First-principles data

According to r²SCAN, Ta2C (space group No. 227) (remark: doubtful: the cell is unstable against strain in DFT) has an elastic tensor component C11 of 149.8 GPa, an elastic tensor component C12 of 309.1 GPa and an elastic tensor component C44 of 22.15 GPa. At the EAM (force field) level, Ta (space group Fm-3m) (remark: doubtful: the cell is unstable against strain in DFT) shows an elastic tensor component C11 of 71.27 GPa, an elastic tensor component C12 of 148.3 GPa and an elastic tensor component C44 of 69.45 GPa. According to PBEsol, GaBAsSb (space group P3m1) (remark: doubtful: the cell is unstable against strain in DFT) has an elastic tensor component C11 of 128.1 GPa, an elastic tensor component C12 of 61.35 GPa, an elastic tensor component C13 of 39.73 GPa, an elastic tensor component C33 of 101.6 GPa and an elastic tensor component C44 of -17.16 GPa. According to PET-OMAD-S (machine-learned potential), KCu2BN2 (space group I4/mmm) has an elastic tensor component C11 of 86.27 GPa, an elastic tensor component C12 of 127.5 GPa, an elastic tensor component C13 of 83.31 GPa, an elastic tensor component C33 of 200.7 GPa and an elastic tensor component C44 of 32.05 GPa. According to PBE+D3(BJ), ScAlO3 (space group R3m) (remark: doubtful: the cell is unstable against strain in DFT) has an elastic tensor component C11 of 171.8 GPa, an elastic tensor component C12 of 225.3 GPa, an elastic tensor component C13 of 100.2 GPa, an elastic tensor component C33 of 239.7 GPa and an elastic tensor component C44 of 48.02 GPa. At the SevenNet-l3i5 (machine-learned potential) level, FeCoNi6 (space group No. 166) shows an elastic tensor component C11 of 344.2 GPa, an elastic tensor component C12 of 147.4 GPa, an elastic tensor component C13 of 90.93 GPa, an elastic tensor component C33 of 421.3 GPa and an elastic tensor component C44 of 38.06 GPa. According to PBEsol, ScTlTe2 (space group I4/mcm) (remark: doubtful: the cell is unstable against strain in DFT) has an elastic tensor component C11 of 35.39 GPa, an elastic tensor component C12 of 13.18 GPa, an elastic tensor component C13 of 16.21 GPa, an elastic tensor component C33 of 66.03 GPa and an elastic tensor component C44 of -6.30 GPa. At the PBE level, Co2Cu (space group No. 123) (remark: doubtful: the cell is unstable against strain in DFT) shows an elastic tensor component C11 of 224.9 GPa, an elastic tensor component C12 of 12.80 GPa, an elastic tensor component C13 of 120.9 GPa, an elastic tensor component C33 of 192.4 GPa and an elastic tensor component C44 of 77.70 GPa. According to PET-OMAD-S (machine-learned potential), B1-MoN (lattice fixed to that of TiN) has an elastic tensor component C11 of 823.3 GPa, an elastic tensor component C12 of 288.8 GPa and an elastic tensor component C44 of -16.68 GPa. At the MACE-MPA-0 (machine-learned potential) level, Cu2SSe (space group No. 187) shows an elastic tensor component C11 of 108.3 GPa, an elastic tensor component C12 of 94.27 GPa, an elastic tensor component C13 of 74.67 GPa, an elastic tensor component C33 of 109.7 GPa and an elastic tensor component C44 of -3.84 GPa. At the EAM (force field) level, TaWCo6 (space group P-6m2) shows an elastic tensor component C11 of 128.4 GPa, an elastic tensor component C12 of 387.8 GPa, an elastic tensor component C13 of 144.1 GPa, an elastic tensor component C33 of 355.1 GPa and an elastic tensor component C44 of 47.13 GPa. At the PBE level, bcc Ti (remark: doubtful: the cell is unstable against strain in DFT) shows an elastic tensor component C11 of 92.45 GPa, an elastic tensor component C12 of 113.6 GPa and an elastic tensor component C44 of 41.19 GPa.